Computed values

According to transition-state theory on rev-vdW-DF2//r2SCAN+rVV10, the reaction Ru(tmm)(CO)3 → Ru(tmm)(CO)2* + CO* (Ru(tmm)(CO)3 = tricarbonyl(trimethylenemethane)ruthenium) at a full inhibitor layer of ethanol (bound by EtOH → C2H5O* + ½ H2; 5.4 per nm²) on clean cobalt (0001) surface (1.47 nm² surface unit cell, gas-phase pressure of 10 Pa) (remark: not checked against measurements; from a constrained structure, not a true saddle; the inhibitors move aside, over an unknown barrier; the top may be a constrained point on the way into the layer; with estimated vibrations) has a log10(k/s⁻¹) from the adsorbed state at 250 °C of -3.9.

At the transition-state theory on rev-vdW-DF2//r2SCAN+rVV10 level, the reaction PhSH → SPh* + H* (by S-H scission, opening one of the surface's Si-O bonds; PhSH = benzenethiol) on OH-terminated amorphous SiO2 (4.1 OH nm⁻²) (1.45 nm² surface unit cell, gas-phase pressure of 10 Pa) (remark: this method missed its lab check on sticking probabilities; one patch of a glass that a learned potential made; the slab has a lower form; with estimated vibrations) shows a log10(k/s⁻¹) from the adsorbed state at 250 °C of -2.6.

At the transition-state theory on rev-vdW-DF2//r2SCAN+rVV10 level, the reaction Mo(PhEt)2 → Mo(PhEt)* + PhEt* (Mo(PhEt)2 = bis(ethylbenzene)molybdenum) at a full inhibitor layer of bis(dimethylamino)dimethylsilane (bound by SiMe2(NMe2)2 → SiC4H12N* + C2H6N*; 1.1 per nm²) on clean TiN(100) (1.78 nm² surface unit cell, gas-phase pressure of 10 Pa) (remark: not checked against measurements; from a constrained structure, not a true saddle; with estimated vibrations) shows a log10(k/s⁻¹) from the adsorbed state at 250 °C of -31.2.

At the transition-state theory on HSE06-D3(BJ)//r2SCAN+rVV10 level, the reaction O-H* + MoCl5 → O-MoCl4* + HCl at a full inhibitor layer of pivalic acid (bound by tBuCOOH + OH* → C5H9O2* + H2O; 3.6 per nm²) on OH-terminated amorphous Al2O3 (7.2 OH nm⁻²) (1.11 nm² surface unit cell, gas-phase pressure of 10 Pa) (remark: not checked against measurements; from a constrained structure, not a true saddle; one patch of a glass that a learned potential made; the slab has a lower form; with estimated vibrations) shows a log10(k/s⁻¹) from the adsorbed state at 400 °C of -22.4.